- Sn7PbO12 (space group P1): r2SCAN mean bond length at the Sn site for 6-fold coordination 2.408 Å